{"compound": "low-density amorphous structure of InGaZnO4 at 5.53 grams per cubic centimetre", "system": "Zn atom (neighbours O at 1.89, 1.97 and 2.02 Å; H at 1.65 Å; nearest metal Ga at 3.16 Å; 1.65 Å from the defect) at interstitial H (charge -1; as H on metal; nearest metals Zn at 1.7 Å, In at 1.9 Å, Ga at 3.1 Å, Ga at 3.4 Å and Zn at 3.4 Å)", "method": "r2SCAN ΔSCF", "remark": "not checked against measurements; a learned potential made the glass; usually not the lowest form at this charge; without the cell's charged background, about 0.2 eV higher per unit of positive charge", "Zn 2p BE shift vs. mean Zn BE of the defect-free film [eV]": -0.21}
{"compound": "gas-phase dissociation Si(OSiH3)⁺ → Si + SiH3O⁺ (rearranged)", "method": "ωB97M-V//ωB97X-D3(BJ)", "remark": "not checked against measurements", "energy of dissociation at 0 K [eV]": 5.31}
{"compound": "4H-SiC", "space_group": "P63mc", "system": "interstitial Mo, net spin 1 μB at charge +1 and 0 μB at charge 0", "method": "HSE06 hybrid DFT", "total mass-weighted distortion ΔQ (+1/0) [amu^½ Å]": 1.10, "maximum atomic displacement between charge states +1 and 0 [Å]": 0.08}
{"compound": "substitutional nitrogen at the O site in the 180° polarization domain wall lying on (100) in Pca2_1 HfO2", "system": "with the tetragonal pattern reversed and the polar layers in register, charge -1, defect at (0.25, 0.75, 0.25) of the non-polar parent's cell, 3-fold O site, one defect per 51 Å² of wall, wall moving with oxygen crossing the cation plane", "method": "HSE06 on r2SCAN+rVV10 geometries", "remark": "not checked against measurements; uncorrected for its images' field, which can attract the wall", "ΔE‡ of the domain-wall step through the defect, easier direction [eV]": 0.055, "barrier to the wall stepping through the defect in the less favorable direction [eV]": 0.265, "highest overall energy barrier for domain-wall motion past the defect in the easier direction [eV]": 0.209, "overall DW propagation barrier across the defect site (harder direction) [eV]": 0.265}
{"compound": "hydroxyl-covered monoclinic HfO2(001) with a bridging OH density of 7.6 × 10¹⁴ cm⁻²", "system": "surface Hf atom (bonded to 6 O, and to O of the adsorbate; 1.1 Å below the adsorbate-free surface's top heavy atom) beside reacted acetic acid (split into C2H3O2 (on Hf) and H (on O)), adsorbate coverage of 0.95 per nm²", "method": "PBEsol ΔSCF on r2SCAN+rVV10 geometries", "remark": "its lab check passed, but had no case like this; other products may be lower; less sure for a transition metal in a compound", "Hf 4f7/2 chemical shift referenced to the substrate's own Hf 4f7/2 line [eV]": 0.35}
{"compound": "gaseous SiHMe(OEt)⁻", "system": "singlet, anion of: ethoxohydrido(methyl)silicon", "method": "ωB97X-D3(BJ)", "Hirshfeld charge of the silicon atom [e]": -0.19, "Hirshfeld net atomic charge of the lone H substituent at the central Si [e]": -0.17, "Hirshfeld partial charge on the methyl (Me) ligand [e]": -0.28, "Hirshfeld charge on the ethoxy ligand [e]": -0.36}
{"compound": "bare Si(100) p(2×2) surface with tilted dimers", "system": "S atom (in CH3S; bonded to C, and to Si of the surface) of reacted MeSH (split into CH3S (on Si) and H (on Si)), adsorbate coverage of 0.85 per nm²", "method": "HSE06 ΔSCF on r2SCAN+rVV10 geometries", "remark": "not checked against measurements; other products may be lower", "core-level S 2p3/2 binding-energy shift (relative to S bonded to H and C in gaseous MeSH) [eV]": -2.20}
{"compound": "OH⁻-mediated Si–Si scission of Si(SiH3)(SnH3)(OH)-SiH3 (a cluster representing SiGeSn) in aqueous medium", "system": "3 added explicit waters, c(etchant) = 1 mol/L, along the associative path", "method": "PBE0-D3(BJ)/SMD//B3LYP-D4", "remark": "this method missed its lab check", "reactant-complex free energy at 25 °C, referenced to the free reactants [kJ/mol]": -20.3, "Gibbs free energy of the first transition state (Si-O bond formation and H transfer) relative to the separated reactants at 25 °C [kJ/mol]": 36.5, "relative Gibbs energy of intermediate 1 (adduct, 25 °C, separated reactants = 0) [kJ/mol]": 33.3, "relative Gibbs energy ΔG of INT2 (bond cleaved, incoming group bound to the central atom, 25 °C, separated reactants as zero) [kJ/mol]": 11.0, "Gibbs free energy of TS3 (H transfer) relative to the separated reactants at 25 °C [kJ/mol]": 10.6, "Gibbs free energy of the product complex relative to the separated reactants at 25 °C [kJ/mol]": -72.9}
{"compound": "dissociation of adsorbed SiFI3 into SiFI2* and I* on Si-terminated t-WSi2(112) (tetragonal)", "method": "harmonic transition-state theory on rev-vdW-DF2", "remark": "this method missed its lab check on barriers; the saddle is mainly another motion than the bond's breaking", "log₁₀ of the forward rate constant kf (s⁻¹) at 200 °C": 9.8, "log₁₀ of the forward rate constant kf (s⁻¹) at 300 °C": 10.3, "log₁₀ of the forward rate constant kf (s⁻¹) at 400 °C": 10.6, "base-10 logarithm of the reactive sticking coefficient at 300 °C": -0.8}
{"compound": "(101) surface of α-cristobalite SiO2 bearing 2.4 trimethylsiloxy and 2.4 OH groups per square nanometer", "system": "C atom (in CHF2; bonded to H and 2 F, and to C of the surface) of reacted CF2 (turned into CHF2 (with H from the slab, on C)), adsorbate coverage of 0.61 per nm²", "method": "r2SCAN+rVV10", "remark": "one of several forms of this termination; other products may be lower", "C-H bond distance [Å]": 1.09, "shortest C–F bond length [Å]": 1.37, "max. C-F bond distance [Å]": 1.39, "d(C–C) to the surface [Å]": 1.50, "vertical offset Δz from the highest non-H atom of the pre-adsorption surface [Å]": -0.4}
{"compound": "gas-phase dissociative electron attachment e⁻ + SH(OMe) → SH⁻ + OCH3", "method": "CCSD(T)//ωB97X-D3(BJ)", "remark": "not checked against measurements", "Eth (thermochemical, 0 K) [eV]": 0.29}
{"compound": "Mo(110) (clean surface)", "system": "reaction Mo(MeCp)(CO)2(NO) → O* + C8H7MoNO2* (Mo(MeCp)(CO)2(NO) = dicarbonyl(methylcyclopentadienyl)(nitrosyl)molybdenum) at a full inhibitor layer of bis(dimethylamino)dimethylsilane (bound by SiMe2(NMe2)2 → SiC6H17N2* + ½ H2; 2.0 per nm²), 10 Pa gas pressure, 1.54 nm² cell", "method": "transition-state theory on r2SCAN+rVV10", "remark": "not checked against measurements; a spectator ligand has slipped on or left its metal; from a constrained structure, not a true saddle; the inhibitors move aside, over an unknown barrier; the top may be a constrained point on the way into the layer; with estimated vibrations", "base-10 logarithm of the reverse rate coefficient in s⁻¹ at 250 °C": -15.1}
{"compound": "substitutional rhenium on the zirconium sublattice of an unsupported β-ZrNCl monolayer", "method": "dielectric-dependent range-separated hybrid r2SCAN", "remark": "a further charge may be stable; a charge is only barely stable", "charge state with the lowest formation energy at midgap EF [e]": 1, "upper end of the range of stable charges [e]": 2, "minimum stable charge state [e]": -2}
{"compound": "the gas-phase dissociation MoSF4 → MoF4 + S", "method": "PBE0-D3(BJ)//ωB97X-D3(BJ)", "remark": "not checked against measurements", "ΔE_diss(0 K) [eV]": 3.64}
{"compound": "non-crystalline Ga2O3", "system": "O atom (bonded to 4 Ga; 3.33 Å from the defect) at an O vacancy (charge 0; the missing O was bonded to 3 Ga; nearest metals Ga at 1.3 Å, Ga at 1.7 Å, Ga at 2.4 Å, Ga at 3.3 Å and Ga at 3.7 Å)", "method": "HSE06 on r2SCAN geometries", "remark": "such values missed their lab check; a learned potential made the glass", "¹⁷O C_Q [MHz]": 2.40}
{"compound": "beta-Si3N4", "space_group": "P63/m", "system": "Al on Si's site next to interstitial O, charge 0, spin 1/2, about C1 symmetry, nucleus: Si with 4 N at 1.70 to 1.78 Å, 2.43 Å from the atom with the most spin", "method": "HSE06 hybrid DFT", "Voronoi spin population of the atom [electrons]": 0.001, "atomic d spin population ρd (PAW sphere) [electrons]": 0.001}